Crystal & Symmetry & Case & Theory & Result \\
\hline
Ti2RuSi2 & P4/mbm & - & r2SCAN meta-GGA & modulus of rigidity (G) 108 GPa; modulus of elasticity 271 GPa; Poisson coefficient 0.26; density 5.79 g/cm³; incompressibility K 182 GPa; Ranganathan–Ostoja-Starzewski anisotropy index 0.28 \\
BiAuSrBa & F$\bar{4}$3m & - & r2SCAN+rVV10 & stiffness matrix element C$_{11}$ 74.8 GPa; stiffness matrix element C$_{12}$ 19.1 GPa; stiffness matrix element C$_{44}$ 13.8 GPa \\
TlInICl & R3m & - & r2SCAN+rVV10 shifted to the HSE06 gap & n$_{⊥c}$ (λ = 589 nm) 2.56; index of refraction along c at a wavelength of 589 nm 2.98 \\
Rb2Pb2Ti2O7 & P-3m1 & - & r2SCAN meta-GGA & mean atoms-in-molecules (AIM) charge on Rb 0.87 e; mean atoms-in-molecules (AIM) charge on Pb 1.24 e; mean atoms-in-molecules (AIM) charge on Ti 2.22 e; mean atoms-in-molecules (AIM) charge on O -1.24 e \\
monoclinic IrI₂Cl & C2/m & Mössbauer signal from 193Ir nuclei & r2SCAN+rVV10 & δ$_{IS}$ (Ir, rel. to Ir metal) -1.56 mm/s \\
C14H18F2N6O6 & P-1 & - & r2SCAN+rVV10 shifted to the HSE06 gap & long-wavelength refractive index 1.69; ion-clamped dielectric constant 2.86; real part of the complex refractive index at 589 nm 1.73; birefringence Δn at long wavelengths 0.408; birefringence (λ = 589 nm) 0.456; Abbe number 28 \\
Ca4PtAu & P4/mmm & - & r2SCAN meta-GGA & Drude plasma energy ħΩ_p 3.34 eV; √⟨v_F²⟩ 5.49 ×10⁵ m/s; product of electrical resistivity ρ and carrier mean free path λ 24.7 ×10⁻¹⁶ Ω m²; smallest intraband plasma frequency 3.30 eV; ω$_{p}$,max 3.44 eV; ρλ product along the best axis 23.7 ×10⁻¹⁶ Ω m² \\
MnSr$_{2}$As$_{2}$ & Ibam & - & r2SCAN with spin–orbit coupling & MAE per unit volume 0.0078 MJ/m³; MAE 0.0065 meV per magnetic atom \\